We ran PBEsol on a single W adatom on 2 ML pseudomorphic Nb/W(110) (remark: the same calculation in r2SCAN+rVV10 missed its lab check on metal adatoms; the added element's arrangement is assumed) and found that its atomic adsorption energy with respect to the isolated atom (negative means binding) is -6.199 eV.
We ran DD-r²SCAN on a vacancy of As next to a vacancy of Ga in CuAu-I ordered InGaAs2 (space group P-4m2) (an ordered alloy, in its lowest form at each charge) (remark: not checked against measurements) and found that its V_rel (q = 0) is 2.3 Å3, its slope of the defect formation energy versus biaxial strain in the (001) plane (tensile positive) for charge state 0 is -35 meV/%, its min. dE_f/dε over orientations (uniaxial stress ∥ [100], tetragonal cell, tensile ε > 0, q = 0) is -35 meV/% and its max ∂E_form/∂ε for uniaxial stress along tetragonal [100], tension positive, maximum taken over orientations, charge state q = 0 is 1 meV/%.
We ran RPBE//r²SCAN+rVV10 on the etch step (*NH)2(*O)Si(OH) + HF(g) + H2O(g) → (*NH)(*O)SiF(OH) + *NH2 + H2O(g) (HF breaking the Si-N back bond, with H2O as the proton's relay) on amorphous Si2N2O with NH2, OH and NH surface densities of 1.7, 3.4 and 3.4 nm⁻², respectively (at the Si that starts bonded to O at 1.62, O at 1.66, N at 1.70 and N at 1.73 Å, whose 1.73 Å bond breaks, 1.18 nm² cell) (remark: not checked against measurements; its edge-sharing tetrahedra may be unusually reactive; one patch of a glass that a learned potential made; one site of one small amorphous model; the surface is metastable, as it has a lower form) and found that its ΣE(isolated products) − ΣE(isolated reactants) is -0.54 eV, its reaction energy from separated reactants to adsorbed products is -0.84 eV and its E_des of the gaseous product is 0.30 eV.
We ran optB88-vdW//r²SCAN+rVV10 on the reaction SiH4 → SiH3* + H* on amorphous HfO2 with 6.7 OH per nm² (1.19 nm² cell) (remark: r2SCAN+rVV10 missed its lab check on barriers; a higher saddle may lie on the way; one patch of a glass that a learned potential made; other bonds change too; the saddle covers only part of the step) and found that its energy barrier with respect to the adsorbed state is 0.95 eV and its apparent activation energy relative to the separated reactants is 0.51 eV.
We ran r²SCAN on a Ga atom (bonded to 4 O; 3.48 Å from the defect) at interstitial H (charge +1; as a hydroxyl; nearest metals Ga at 2.4 Å, Ga at 2.5 Å, Ga at 2.5 Å, Ga at 2.6 Å and Zn at 2.8 Å) in low-density amorphous structure of InGaZnO4 at 5.24 grams per cubic centimetre (remark: not checked against measurements; a learned potential made the glass; without the cell's charged background, about 0.2 eV higher per unit of positive charge; with the core hole its sign may differ) and found that its initial-state contribution to the Ga 1s binding energy shift from the average over Ga atoms in the defect-free film is 0.10 eV and its initial-state contribution to the Ga 1s binding energy shift, referenced to the same atom with no defect present is 0.09 eV.
When an excess Ga atom in non-crystalline Si2N2O (charge 0, mean over cells' lowest sites) is calculated with PBEsol on r²SCAN geometries (remark: not checked against measurements; a learned potential made the glass; the guest binds to a flaw of the glass in some cells; an electronic state is unsure), the solution energy with respect to elemental bulk Ga is 1.48 eV and the E_sol vs. isolated Ga atom is -1.59 eV.
When the gas-phase reaction GaMe2(SH) → GaMe2 + SH is calculated with ωB97M(2)//PBE0-D3(BJ) (remark: not checked against measurements), the ΔH_diss(298 K) of the bond is 377.1 kJ/mol.
When bare Cu(111) following chlorine adsorption, 6.1 × 10¹⁴ cm⁻² Cl added (0.66 nm² cell) is calculated with r²SCAN+rVV10, the number of severed backbonds in the slab cell is 0.0.
When the aqueous [Cr(NH3)6]³⁺ ion (octahedral, quartet) is calculated with ωB97M-V/SMD//B3LYP-D4 with no outer waters, the orbital energy of the HOMO is -11.913 eV, the lowest virtual orbital energy ε_L (possibly a diffuse state) is 0.413 eV, the solvation energy ΔE_solv in implicit solvent is -1803.4 kJ/mol and the electric dipole moment μ (centre-of-mass origin) is 0.02 D.
We ran transition-state theory on HSE06-D3(BJ)//r²SCAN+rVV10 on the reaction SiH4(g) → SiH3* + H* (dissociative adsorption) at two neighbouring top atoms (bare C and bare C) on otherwise H-covered 4H-SiC(000-1) (0.98 nm² cell) (remark: r2SCAN+rVV10 missed its lab check on barriers; a spin crossing wasn't calculated; its electronic state is in doubt) and found that its log10 r (r in s⁻¹ per free site), from the gas phase at 1 Torr and 1100 °C is 3.8, its log10 r (r in s⁻¹ per free site), from the gas phase at 1 Torr and 1350 °C is 3.9 and its log10 r (r in s⁻¹ per free site), from the gas phase at 1 Torr and 1600 °C is 3.9.
We ran DD-r²SCAN on substitutional zirconium on the silicon site in alpha-quartz SiO2 (space group P3_221) (in its lowest form at each charge) (remark: not checked against measurements) and found that its lowest principal value of the force dipole tensor at defect charge q = 0 (positive when it dilates the crystal) is -0.1 eV, its second-largest principal component of the elastic dipole tensor for charge state 0 (positive if the defect expands the lattice) is 5.0 eV and its largest principal value of the elastic dipole tensor in charge state 0 (positive for lattice expansion) is 10.7 eV.
We ran r²SCAN on Mo1 Si2 (space group I4/mmm) (C11b structure, in compression along [001], other stresses relaxed) (remark: past the first instability in r2SCAN) and found that its lateral strain ε_lat parallel to [100] at 18% axial shortening is 5.9 %, its lateral strain ε_lat parallel to [100] at 20% axial shortening is 6.9 %, its lateral strain ε_lat parallel to [100] at 22% axial shortening is 7.7 %, its lateral strain ε_lat parallel to [100] at 24% axial shortening is 8.5 %, its lateral strain ε_lat parallel to [100] at 26% axial shortening is 9.3 % and its lateral strain ε_lat parallel to [100] at 28% axial shortening is 10.2 %.
We ran transition-state theory on HSE06-D3(BJ)//r²SCAN+rVV10 on the reaction O-H* + HfCl4 → O-HfCl3* + HCl on OH-terminated a-WO3 (4.1 OH/nm²) as a model for tungsten native oxide (1.46 nm² cell, gas at 10 Pa) (remark: r2SCAN+rVV10 missed its lab check on sticking probabilities; one patch of a glass that a learned potential made) and found that its log10(r_net / s⁻¹) per site at 150 °C, competing reactions neglected is 4.2, its log10(r_net / s⁻¹) per site at 250 °C, competing reactions neglected is 4.1, its log10(r_net / s⁻¹) per site at 350 °C, competing reactions neglected is 4.1 and its log10(r_net / s⁻¹) per site at 450 °C, competing reactions neglected is 4.0.
When the reaction SiH4(g) → SiH3* + H* (dissociative adsorption; SiH3 goes to the Ge atom and H to the Si atom) at the two atoms of one dimer (bare Si and bare Ge) on H-terminated Si(001)-(2×1) except at the reaction site (2.36 nm² cell) is calculated with transition-state theory on r²SCAN+rVV10 (remark: this method missed its lab check on barriers), the log10 r (r in s⁻¹ per free site), from the gas phase at 1 Torr and 400 °C is 3.2, the log10 r (r in s⁻¹ per free site), from the gas phase at 1 Torr and 600 °C is 3.2, the log10 r (r in s⁻¹ per free site), from the gas phase at 1 Torr and 800 °C is 3.2, the log10 r (r in s⁻¹ per free site), from the gas phase at 1 Torr and 1000 °C is 3.3, the log10 k_ads→TS (k in s⁻¹) at 400 °C is 10.2 and the log10 k_ads→TS (k in s⁻¹) at 600 °C is 10.7.
We ran HSE06 on r²SCAN geometries on an O atom (bonded to 1 In and 3 Zn; 3.26 Å from the defect) at an O vacancy (charge 0; the missing O was bonded to 1 In and 4 Zn; nearest metals Zn at 1.7 Å, Zn at 1.7 Å, In at 2.3 Å, Zn at 2.3 Å and Zn at 2.4 Å) in amorphous In-Zn-O with In:Zn = 1:5 (remark: such values missed their lab check; a learned potential made the glass; it may ionize in a larger cell) and found that its ¹⁷O quadrupole coupling C_Q (eQV_zz/h) is 2.28 MHz.
When substitutional arsenic on the aluminum site in normal spinel MgAl2O4 is calculated with r²SCAN with HSE06 band edges (remark: an unsure finite-size correction; a charge may not be stable; the host's gap may be too narrow), the charge-state transition level (-2/-3) referenced to the VBM is 6.71 eV, the charge-state transition level (-2/-3) under the CBM is 0.47 eV, the charge-state transition level (-3/-4) referenced to the VBM is 6.86 eV and the charge-state transition level (-3/-4) under the CBM is 0.32 eV.
We ran r²SCAN-D4//ωB97X-D3(BJ) on the gas-phase dissociative electron attachment e⁻ + Te(vinyl)Cl → Te(vinyl) + Cl⁻ (remark: not checked against measurements) and found that its thermochemical onset at 0 K is -0.97 eV.
When a Zn atom (bonded to 4 O; 3.90 Å from the defect) at interstitial H (charge -1; as a hydroxyl; nearest metals Zn at 2.7 Å, In at 2.7 Å, In at 2.8 Å, Zn at 2.8 Å and In at 3.0 Å) in amorphous In-Zn oxide (In:Zn = 1:1) is calculated with LAK on r²SCAN geometries (remark: such values missed their lab check; a learned potential made the glass; it may ionize in a larger cell; metals trap two of the electrons, and in HSE06 such forms are almost never as stable as charge +1; includes a lasting rearrangement of the glass), the ⁶⁷Zn NMR quadrupolar coupling parameter C_Q is 24.4 MHz.
We ran HSE06 on substitutional nitrogen on the selenium site in wurtzite CdSe (remark: a charge may not be stable; a lower state may be missing; a further charge may be stable; not checked against measurements) and found that its maximum stable charge state is 2 e.
We ran ωB97M-V//ωB97X-D3(BJ) on the gas-phase dissociative electron attachment e⁻ + Ru(EtCp)(CO) → Ru(CO) + EtCp⁻ (remark: not checked against measurements) and found that its thermochemical onset at 0 K is 1.92 eV.
We ran rev-vdW-DF2//r²SCAN+rVV10 on the reaction MoOF4 → MoOF3* + F* at a full inhibitor layer of aniline (bound by aniline → C6H6N* + ½ H2; 2.6 per nm²) on bare Mo(110) (1.54 nm² cell) (remark: not checked against measurements; its electronic state is in doubt; the adsorbed precursor is ionized, so this holds only at about one per cell; the inhibitors move aside, over an unknown barrier; the top may be a constrained point on the way into the layer) and found that its energy barrier with respect to the adsorbed state is 1.33 eV.
We ran PBE0-D3(BJ)//ωB97X-D3(BJ) on dissociative attachment (e + NiS → Ni + S⁻, gas phase) (remark: not checked against measurements) and found that its thermochemical onset at 0 K is 1.28 eV.
We ran ωB97X-D3(BJ) on the gas-phase reaction Al(CH3)3 + SiCl(OSiH3)3 → Al(CH3)2Cl + Si(CH3)(OSiH3)3 (second reactant: a molecular model of a chloride; surface modeled: silica) and found that its activation entropy at 298 K and 1 bar relative to the separated reactants on the singlet surface is -236.3 J/(mol K) and its zero-point energy correction to the activation enthalpy from separated reactants (singlet pathway) is 11.5 kJ/mol.
When the product complex for SiCl3(CH2CH2CH3) + Si(OCH3)(OSiH3)3 → SiCl2(OCH3)(CH2CH2CH3) + SiCl(OSiH3)3 in the gas phase (singlet; second reactant: a molecular model of a methoxy group; surface modeled: silica) is calculated with ωB97X-D3(BJ), the entropy minus the summed entropies of the isolated reactants, all at 1 bar and 298 K is -211.8 J/(mol K) and the Σq_Hirshfeld (atoms of reactant 1) is 0.04 e.